Calculated properties

(010)-oriented 180° domain boundary in polar orthorhombic Hf0.5Zr0.5O2, space group Pca2_1, with the tetragonal pattern reversed and the polar layers in register, which is locally Pbca, cations ordered in planes that alternate along a; r2SCAN+rVV10; mean bond length of Hf (inside a domain) 2.144 Å; mean bond length of Zr (inside a domain) 2.159 Å; mean bond length of Hf (at the wall) 2.142 Å; mean bond length of Zr (at the wall) 2.157 Å; mean bond length of Zr (at the moving wall's transition state) 2.187 Å; mean bond length of Hf (at the moving wall's transition state) 2.171 Å